Computed values

## FePtAl2 intermetallic (P4/mmm, tetragonal), (111) surface, slab: large
r2SCAN meta-GGA results
E_ad of C using r²SCAN: 2.28 eV
E_ad of O using r²SCAN: -1.51 eV
E_ads(C) − E_ads(O) (r2SCAN): 3.79 eV

## molybdenum zinc silicide (Mo2ZnSi2) (P4/mbm, tetragonal), (211) surface, slab: large
r2SCAN meta-GGA results
E_ad of C using r²SCAN: 2.09 eV
E_ad of O using r²SCAN: -1.00 eV
E_ads(C) − E_ads(O) (r2SCAN): 3.08 eV

## ordered RuGe0.5Si0.5 (Fm-3m, cubic), (110) surface, slab: large
r2SCAN meta-GGA results
E_ad of C using r²SCAN: 2.59 eV
E_ad of O using r²SCAN: -0.43 eV
E_ads(C) − E_ads(O) (r2SCAN): 3.02 eV

## Co31Pt9Cu6Ge2 (P3m1), (0001) surface
r2SCAN meta-GGA results
E_ad of C using r²SCAN: 2.96 eV
ΔE_ads(CH3) at the r²SCAN level: 0.50 eV
E_ads(C) − E_ads(CH3) (r²SCAN): 2.46 eV

## A15 Mo3Si (Pm-3n), slab: large
r2SCAN meta-GGA results
remark: +0.98 eV on another face
E_ad of C using r²SCAN: 1.70 eV

## Cu2AuBe2 intermetallic (I4/mmm, tetragonal), (110) surface, slab: large
r2SCAN meta-GGA results
E_ad of C using r²SCAN: 2.97 eV
ΔE_ads(CO) at the r²SCAN level: -0.91 eV
E_ads(C) − E_ads(CO) (r²SCAN): 3.88 eV

## Pd2FeAl intermetallic (I4/mmm, tetragonal), (100) surface, slab: large
r2SCAN meta-GGA results
E_ad of C using r²SCAN: 3.17 eV
E_ad of O using r²SCAN: -0.70 eV
E_ads(C) − E_ads(O) (r2SCAN): 3.87 eV

## orthorhombic MnP (Pnma), (210) surface, slab: large
r2SCAN meta-GGA results
E_ad of C using r²SCAN: 2.49 eV
E_ad of O using r²SCAN: -0.06 eV
E_ads(C) − E_ads(O) (r2SCAN): 2.55 eV

## B2 NiGa, (110) surface, slab: large
r2SCAN meta-GGA results
E_ad of C using r²SCAN: 3.07 eV
ΔE_ads(CH3) at the r²SCAN level: 1.08 eV
E_ads(C) − E_ads(CH3) (r²SCAN): 1.99 eV

## NbNi3 intermetallic (Pmmn, orthorhombic), (001) surface, slab: large
r2SCAN meta-GGA results
E_ad of C using r²SCAN: 1.99 eV
E_ad of O using r²SCAN: -1.16 eV
E_ads(C) − E_ads(O) (r2SCAN): 3.15 eV

## manganese gallium nitride (Pm-3m, cubic), (100) surface, slab: large
r2SCAN meta-GGA results
E_ad of C using r²SCAN: 2.02 eV
E_ad of O using r²SCAN: -0.95 eV
E_ads(C) − E_ads(O) (r2SCAN): 2.97 eV